At the GGA-PBEsol level, AlGa3N4 (space group No. 8) shows a smallest interatomic separation of 1.898 Å. At the GGA-PBEsol level, the Ge2PbSi(11-20) surface (space group No. 160) (6.2 Å film) shows an electron work function of 4.69 eV.